Calculated properties

crystal & symmetry & functional & bulk elastic modulus [GPa] \\
\hline
Mo$_{2}$WTi$_{3}$B$_{4}$ & Amm2 & r2SCAN & 259 \\